DFT results

hcp Ru (11$\bar{2}$1)[1$\bar{1}$00] symmetric tilt grain boundary containing Ta, substituting for Ru on the boundary plane, one solute atom per 0.84 nm² | r2SCAN (remark: this method missed its lab check) | E$_{seg}$ vs. substitutional solute in bulk Ru (E$_{seg}$ < 0: segregation favored) -0.24 eV